| compound | symmetry | case | theory | remark | result | measured |
|---|---|---|---|---|---|---|
| CsK2Au3Bi2 | R-3m | - | optPBE-vdW | - | elastic constant C13 13.77 GPa; elastic constant C33 35.26 GPa; elastic constant C44 12.78 GPa; Poisson's ratio (Hill average) 0.280; longitudinal speed of sound in a polycrystal 2.051 km/s; transverse speed of sound in a polycrystal 1.133 km/s | - |
| HfWTi2Si4 | Pmm2 | - | r²SCAN | - | density of states within about 0.2 eV of the Fermi level 0.498 states/eV per atom | - |
| WPt2 | Immm | +3% biaxial strain in the (001) plane, other dimensions held | HSE12 | - | lowest optical phonon at the zone centre (negative if imaginary) 93.83 cm⁻¹ | - |
| FeRu3Al4 | P4/mmm | on the lattice of FeNi3Al4 | r²SCAN | - | net moment 0.16 μB per atom | - |
| Sc2AsSe | P6_3/mmc | on the lattice of Sc2AsTe | r²SCAN | - | resistivity at 300 K 38.2 μΩ cm | - |
| ordered Si0.5Ge0.5O2 | P1 | - | PBEsol | - | lowest optical phonon at the zone centre (negative if imaginary) 61.83 cm⁻¹ | - |
| ZrCr2Mn | F-43m | on the lattice of TiCr2Mn | PBEsol | - | lowest optical phonon at the zone centre (negative if imaginary) 289.9 cm⁻¹ | - |
| CsRbK4Te2H2 | I4/mmm | - | r²SCAN | doubtful: the cell and its end members may not have kept one structure | energy of mixing from RbK2TeH and CsK2TeH in the P4/mmm structure 0.051 meV/atom | - |
| Ir2TiGa | Fm-3m | - | r²SCAN | - | density of states within about 0.2 eV of the Fermi level 1.235 states/eV per atom; mean Fermi velocity 1.936 10⁵ m/s; Drude plasma energy (mean over directions) 3.358 eV; resistivity times mean free path, ρλ (mean over directions) 10.00 10⁻¹⁶ Ω m² | - |
| PS | C2/c | at 1 GPa | r2SCAN+D3(BJ) | - | computed band gap 2.00 eV | - |
| ordered Sc0.8Ga0.2N | I4/m | - | r²SCAN | without LO-TO splitting | top optical phonon 586 cm⁻¹ | - |
| FeRuGa6 | Pmn2_1 | - | PET-OMat-S+D3(BJ) (machine-learned potential) | - | transverse speed of sound in a polycrystal 2.952 km/s; elastic Debye temperature 383.1 K | - |
| zinc-blende SrO | F-43m | - | r²SCAN | - | lattice constant a 5.584 Å; density 3.952 g/cm³; mean distance to the nearest neighbour 2.418 Å; mean distance from Sr to its 4 nearest neighbours 2.418 Å | SrO (cubic, Fm-3m): density 5.1 g/cm³ (298 K) |
| CaGe4O9 | C2 | +1% biaxial strain in the (010) plane | r²SCAN | - | longest distance from Ca to its first shell of neighbours 2.594 Å; strain normal to the (010) plane -0.930 % | - |
| MgIn2SiO6 | R3 | - | PBEsol | - | static permittivity 12.9 | - |
| Cs2Rb2Au2AsP | Pm | - | HSE06 | doubtful: it includes the strain energy of another functional's geometry | energy of mixing from CsRbAuP and CsRbAuAs in the Ama2 structure -0.015 meV/atom | - |
| Al5InAs6 | P-31m | -2% uniaxial strain along [1-100] | r²SCAN | - | computed band gap 0.00 eV | - |
| MoPt5 | Cmmm | on the lattice of FePt5 | r²SCAN | - | density of states within about 0.2 eV of the Fermi level 1.020 states/eV per atom | - |
| D022 VNi3 | - | +3.38% shear strain between [100] and [001] | r²SCAN | without LO-TO splitting | top optical phonon 280 cm⁻¹ | - |
| MgCuZn2O4 | Pmm2 | - | r2SCAN-L | - | net moment 0.12 μB per atom | - |
| Ti5ZnAl4 | P4/mmm | - | PBEsol | - | elastic constant C33 167.0 GPa; elastic constant C44 115.9 GPa; Poisson's ratio (Hill average) 0.276; longitudinal speed of sound in a polycrystal 6.838 km/s; transverse speed of sound in a polycrystal 3.805 km/s; elastic Debye temperature 505.1 K | - |
| Cu2CdSnSTe3 | Cm | at 0.5 GPa | r²SCAN | without LO-TO splitting | top optical phonon 292 cm⁻¹ | - |
| alpha-ZrSi | Pnma | - | PET-OMAD-S (machine-learned potential) | - | bulk modulus 133 GPa | - |
| CdGeN2 | R-3m | - | PBEsol | - | density of states within about 0.2 eV of the Fermi level 0.175 states/eV per atom; mean Fermi velocity 2.672 10⁵ m/s; elastic constant C11 96.73 GPa; elastic constant C12 50.70 GPa; elastic constant C13 69.10 GPa; elastic constant C33 245.2 GPa | - |